Computed values

Crystal	Space group	Case	Theory	Remark	Result
Cd2Zn2SSeTe2	#38	-	Stillinger-Weber (force field)	-	polycrystalline transverse sound velocity 2.218 km/s; elastic-constant Debye temperature T_D 245.4 K
Ni2Co3Fe	#156	-	GGA-PBEsol	-	calculated E_gap 0.00 eV
HfTa3C4	I4/mmm	neutral C vacancy (next to 1 Hf and 5 Ta), 32-atom cell, from the pure elements	GGA-PBEsol	-	ΔE_f 0.88 eV
VTa4S8	#8	-	PET-OMat-S (machine-learned potential)	-	maximum zone-centre phonon frequency ω_max of the modelled cell 409.0 1/cm
Ge16Ru4AsP15	P1	-	r²SCAN+D3(BJ)-ATM	-	calculated widest band gap in the vicinity of the Fermi level 1.266 eV; calculated occupied-unoccupied gap 1.266 eV
AlCo2Zr2(100) slab	#71	6.0 Å film	HSE	-	mean density of states in a window of roughly ±0.2 eV centred on E_F 0.721 states/eV per atom
IrCo4Al5	Cmmm	neutral Al vacancy (next to 4 Co and 4 Ir), 40-atom cell	r²SCAN	-	mean density of states in a window of roughly ±0.4 eV centred on E_F 0.319 states/eV per atom
Ga2AlN2As	P3m1	Si substituting for Al (3-fold site), 1 in 6	r²SCAN+D4	-	substitution energy 3.19 eV
Ir2Rh	-	(001) film, about 11 Å thick	LDA	-	mean density of states in a window of roughly ±0.2 eV centred on E_F 1.123 states/eV per atom
IrTa	#51	substitutional titanium impurity at the iridium site (Ti_Ir) (site 1 of 2), 1 in 12	r²SCAN	-	lattice constant a 13.83 Å; b-axis length 2.895 Å; lattice constant c 4.794 Å; mean dopant-site bond length (CN = 12) 2.869 Å; per-atom volume change ΔV/V_0 0.829 %
Pd11NiTa2Ca2	#139	-	MACE-MPA-0 (machine-learned potential)	-	Voigt–Reuss–Hill shear modulus 60.54 GPa; Hill-averaged Young's modulus 159.5 GPa; maximum zone-centre phonon frequency ω_max of the modelled cell 240.1 1/cm; mixing energy relative to CaTaPd6 and CaTaNi6 in the P4/mmm structure 36.91 meV/atom; polycrystalline Poisson's ratio ν (Hill average) 0.317; longitudinal sound speed in the polycrystalline material 4.624 km/s
Cu3Ni8	#12	-	HSE	doubtful: it includes the strain energy of another functional's geometry	heat of formation 0.01 eV atom⁻¹
InNi8Ca3	#160	substitutional manganese impurity at the nickel site (Mn_Ni) (site 3 of 4), 12.5% Mn	GGA-PBEsol	-	lattice constant a 4.953 Å; lattice constant c 24.59 Å; mean dopant-site bond length (CN = 6) 2.470 Å; per-atom volume change ΔV/V_0 2.369 %
ZnHgMg2S4(11-20) slab	#156	8.0 Å film	HSEsol	-	IP 6.71 eV
Al2NiTi(001) slab	#63	9.4 Å film	r²SCAN+rVV10	-	mean density of states in a window of roughly ±0.2 eV centred on E_F 0.790 states/eV per atom
TiHfGe4(110) slab	#12	5.9 Å film	optB88-vdW	doubtful: it includes the strain energy of another functional's geometry	specific surface energy 1.15 J m-2
In7P6As	#160	-	GGA-PBEsol	-	bulk modulus B 65 GPa
AlCo4W(10-10) slab	#164	12.0 Å film	r²SCAN	-	specific surface energy 2.36 J m-2
KLiS	P63/mmc	Cl substituting for S, 1 in 8	HSE	doubtful: the moment doesn't fit the electron count, so bands are partly filled on this k-mesh	calculated widest band gap in the vicinity of the Fermi level 2.954 eV; calculated occupied-unoccupied gap 0.000 eV; total spin magnetic moment of the cell 0.750 μB; maximum site-projected spin moment 0.008 μB
Ti2GaAl3O10	#8	-	HSE	-	calculated E_gap 4.74 eV
HfTa4Nb2C7	C2/m	neutral Ta-on-Nb antisite, 28-atom cell	GGA-PBEsol	-	mean density of states in a window of roughly ±0.4 eV centred on E_F 0.307 states/eV per atom
V3Ta4	#191	neutral antisite vanadium on the tantalum sublattice (14-fold site), 28-atom cell, V-rich	GGA-PBEsol	-	ΔE_f 0.10 eV
Co2SrGeP	#107	neutral cobalt interstitial (Co_i), 25-atom cell, from the pure elements	r²SCAN	-	ΔE_f 1.72 eV
Pb2CdS2Se	I4/mmm	P substituting for S, 25% P	HSE	-	calculated occupied-unoccupied gap 0.000 eV